Simulation summary

compound & symmetry & theory & computed widest gap near the Fermi level [eV] & computed gap between filled and empty levels [eV] & observed \\
\hline
α-SnS & - & HSEsol & 1.208 & 1.208 & band gap 1.1 eV (orthorhombic, approximate) \\
Sn$_{3}$TiS$_{4}$Se$_{4}$ & P3m1, trigonal & HSE06 & 1.007 & 1.007 & - \\